* AuGe2La2 [I41/amd, tetragonal]: r2SCAN formation energy -0.90 eV per atom
* Co2HMg2 [P4/mmm, tetragonal]: r2SCAN formation energy 0.08 eV per atom
* MgO5PdY2 [P21, monoclinic]: r2SCAN formation energy -2.86 eV per atom
* CO6Zr2 [C2/m, monoclinic]: r2SCAN+rVV10 formation energy -2.87 eV per atom